First-principles data

compound	system	functional	result
the first transition state in the aqueous cleavage of the Sn-O bond of Sn(OH)3-OZn(OH)(H2O)2 (a cluster model of an oxide of In, Ga, Zn or Sn, such as IGZO or ITO) by H2O2 (keeping its O-O bond)	3 further explicit waters, etchant at 1 mol/L, a path on which the metal first binds the new group; at this point: Sn-O forms	B3LYP-D4/C-PCM	Sn-O distance (bond to the leaving group) 2.088 Å; magnitude of the imaginary frequency 73 cm-1; Sn-O distance (forming bond) 3.203 Å; angle between the forming bond and the bond to the leaving group 73 degrees
gas-phase protolysis Sn(N(CH3)2)4 + CH3OH → Sn(N(CH3)2)3(CH3O) + HN(CH3)2	-	ωB97X-D3(BJ)	Sn-O distance (new bond in the first product) 1.96 Å; Sn-O Mayer bond order (new bond in the first product) 0.86; Hirshfeld charge on the Sn in the first product 0.69 e; H-N distance (new bond in the second product) 1.01 Å; H-N Mayer bond order (new bond in the second product) 0.98
first transition state in the aqueous cleavage of the Sn-O bond of SnF3-OSi(OH)3 (a cluster model of a silicate of Sn) by HF	3 further explicit waters, etchant at 1 mol/L, a path on which the metal first binds the new group; at this point: Sn-F forms	B3LYP-D4/C-PCM	Sn-O distance (bond to the leaving group) 1.999 Å; magnitude of the imaginary frequency 107 cm-1; Sn-F distance (forming bond) 2.586 Å; angle between the forming bond and the bond to the leaving group 84 degrees